{"compound": "GaInMgSiO6", "space_group": "R3", "method": "AM05", "theoretical band gap [eV]": 3.06}